Simulation summary

formula, case, theory, remark, "energy of the saddle point relative to the starting site, without zero-point energy [eV]"
outward diffusion of O at the Cu(100) surface, "the most weakly bound atom of an adsorbed layer of 5.1 O atoms/nm² (3 per cell), with the others left on the surface, from its most stable site 2.15 to 4.3 Å deep to that up to 2.15 Å deep", RPBE on rescaled rev-vdW-DF2 geometries, "not checked against measurements; not the effective barrier, as the route passes a lower minimum that would trap the atom", 0.26